Simulation summary

- WSeTe, 2D sheet: DFT (PBE) lowest optical phonon at the zone centre (negative if imaginary) 80.48 cm⁻¹
- ordered MoTe1.5S0.5, 2D sheet: rSCAN calculated band gap 1.2 eV